* TiCo6Si4 (P-6m2, hexagonal): DFT (LDA) DOS within ~0.4 eV of EF 0.761 states/eV per atom
* Mn3STe2 (Imm2, orthorhombic): PET-OMat-S (machine-learned potential) (remark: not the ground state) B0 31 GPa
* SiC (P3m1): evGW0@PBEsol calculated band gap Eg 1.78 eV [observed: SiC (hexagonal, P63mc): band gap = 3.26 eV]
* In2NiIr2CrTi2 (P-4m2, tetragonal): PET-OMat-S (machine-learned potential) frequency of the lowest Γ-point optical mode (negative values denote imaginary frequencies) 43.91 cm^-1